Computed values

Q: What does HSE06 give for iron(II) sulfide (P63/mmc) (remark: without LO-TO splitting)?
A: The top optical phonon is 378 cm-1.

Q: What does PET-OMAD-S (machine-learned potential) give for barium molybdenum selenide (BaMoSe4) (I41/a) (remark: without LO-TO splitting)?
A: The top optical phonon is 358 cm-1.

Task: estimate the PET-OMat-S+D3(BJ) (machine-learned potential) result for GaAlSb2 (C2/m) (remark: without LO-TO splitting).
Answer: top optical phonon 326 cm-1

Task: estimate the r2SCAN result for Cu2 Mg1 S1 Se3 Si1 (Cm) (remark: without LO-TO splitting).
Answer: top optical phonon 462 cm-1